Calculated properties

- reactant complex of the gas-phase protolysis MoCp2Cl2 + HCl → MoCpCl3 + CpH, singlet: ωB97X-D3(BJ) length of the Mo–C bond that is cleaved in the reaction 2.25 Å, Mayer bond order of the Mo–C bond broken in the reaction 2.57, length of the H–Cl bond that is cleaved in the reaction 1.32 Å, Mayer bond order of the H–Cl bond broken in the reaction 0.85, Mo–Cl distance (bond formed in the reaction) 4.19 Å, Mayer bond order for the molybdenum–chlorine bond established in the course of the reaction 0.03
- gas-phase protolysis Mo(CH2CHCH2)Cp(CO)2 + CH3CH(CH3)OH → Mo(CH3CH(CH3)O)Cp(CO)2 + CH3CHCH2: ωB97X-D3(BJ) R_Mo–C (reacting bond in reactant 1) 2.20 Å, Mayer bond order of the reacting Mo-C bond in the first reactant 1.98, Hirshfeld charge of Mo in the first reactant 0.38 e, second reactant's reacting H–O bond length 0.96 Å, Mayer bond order in reactant 2 of the H–O bond involved in the reaction 0.98
- reactant complex of the gas-phase reaction Mo(MeCp)(CO)2(NO) + SiH(OSiH3)3 → MoH(CO)2(NO) + Si(OSiH3)3(cyclo[C(CH3)CHCHCHCH]), singlet; second reactant: a molecular model of a hydride; surface modeled: silica: ωB97X-D3(BJ) length of the Mo–C bond that is cleaved in the reaction 2.34 Å, Mayer bond order of the Mo–C bond broken in the reaction 1.81, length of the Si–H bond that is cleaved in the reaction 1.47 Å, Mayer bond order of the Si–H bond broken in the reaction 0.98, Mo–H distance (bond formed in the reaction) 4.01 Å, Mayer bond order for the molybdenum–hydrogen bond established in the course of the reaction 0.00
- intermediate in the gas-phase ligand metathesis Mo(CH2CHCH2)4 + AlCl3 → Mo(CH2CHCH2)3Cl + Al(CH2CHCH2)Cl2, singlet, with both the old and the new bonds: ωB97X-D3(BJ) length of the Mo–C bond that is cleaved in the reaction 2.54 Å, Mayer bond order of the Mo–C bond broken in the reaction 0.74, length of the Al–Cl bond that is cleaved in the reaction 2.24 Å, Mayer bond order of the Al–Cl bond broken in the reaction 0.72, Mo–Cl distance (bond formed in the reaction) 2.61 Å, Mayer bond order for the molybdenum–chlorine bond established in the course of the reaction 0.52